DFT results

tetragonal Si9 Sn1 (I4̄m2, tetragonal) (under uniaxial strain of -1% in the [001] direction) was studied in PBEsol, where its volume equals 21.2 Å³/atom.
rhombohedral Al3 Ga1 O6 (R3̄, rhombohedral) (-2% (0001) biaxial strain) was studied in PBEsol, where its volume equals 8.6 Å³/atom.
tetragonal Hf2 K1 La1 O6 (P4/mmm, tetragonal) was studied in SevenNet-l3i5 (machine-learned potential), where its shear modulus (Hill average) equals 88.26 GPa, its Young's modulus (Hill average) equals 224.8 GPa, its elastic constant C11 equals 309.3 GPa, its elastic constant C12 equals 72.28 GPa, its elastic constant C13 equals 97.57 GPa and its elastic constant C33 equals 341.7 GPa.
Within PET-OMat-S (machine-learned potential), tetragonal Br2 Cs1 I1 Pb1 (P4/mmm, tetragonal) (-0.8% (100) biaxial strain) (remark: without LO-TO splitting) is found to have a highest zone-center phonon frequency of 80 cm-1.
Within PBE, cubic Fe1 Ni2 O4 (Fd3̄m, cubic) (ε_biax = +1.5% in the (001) plane, all other strains zero) (remark: doubtful) is found to have a mean distance to the nearest neighbour of 1.872 Å, a shortest distance from O to its first shell of neighbours of 1.817 Å and a longest distance from O to its first shell of neighbours of 2.028 Å.
Within PBE, rhombohedral Ir3 O8 Ru1 (R3̄, rhombohedral) (-1.6% (0001) biaxial strain) is found to have a volume of 9.7 Å³/atom.
Within LDA, CuPbSTe (R3m) is found to have a volume of 23.6 Å³/atom.
trigonal Mo2 Nb1 Se8 W1 (P3m1, trigonal) (-3% (0001) biaxial strain) was studied in PBE+D3(BJ), where its volume equals 19.1 Å³/atom.
hexagonal Ge3 Sn1 (P6₃mc, hexagonal) was studied in revPBE, where its calculated band gap equals 0.00 eV.
Within PET-OMat-S (machine-learned potential), tetragonal Mo1 O12 Te3 (P4/mmm, tetragonal) is found to have a volume of 13.9 Å³/atom.
rhombohedral tin(II) iodide (R3̄m, rhombohedral) was studied in rVV10, where its volume equals 41.4 Å³/atom.
Within LDA, orthorhombic Mo1 Pt2 Si3 (Pmc2₁, orthorhombic) is found to have a density of states within about 0.4 eV of the Fermi level of 0.212 states/eV per atom.